DFT results

Task: estimate the r²SCAN result for an In atom (with a share of the trapped electrons; neighbours O at 2.08, 2.09 and 2.20 Å; nearest metal In at 2.75 Å; 2.76 Å from the defect) at interstitial H (charge -1; as a hydroxyl; nearest metals Zn at 2.4 Å, Ga at 2.4 Å, Zn at 2.5 Å, In at 2.7 Å and In at 2.8 Å) in amorphous InGaZnO4 (remark: a learned potential made the glass; metals trap two of the electrons, and in HSE06 such forms are almost never as stable as charge +1).
Answer: s-electron gain inside the atomic sphere vs. the same atom with no defect 0.16